First-principles data

At the MS-B86bl level, Ti4PdInC2 (space group P-6m2) shows a formation energy of -0.72 eV/atom.

At the DFT-PBEsol level, Y5Te (space group P4/mmm) shows a formation energy of -0.39 eV/atom.

At the MS2 level, the Pd-Au-Ag-In compound PdAuAgIn (space group #119) (remark: doubtful: it includes the strain energy of another functional's geometry) shows a formation energy of -0.29 eV/atom.

According to RPA@r2SCAN, RuSi (ruthenium silicide) (space group #71) (remark: doubtful: it includes the strain energy of another functional's geometry) has a formation energy of -0.53 eV/atom. As measured, RuSi (phase not stated) has a formation enthalpy of -67 kJ/mol (298 K).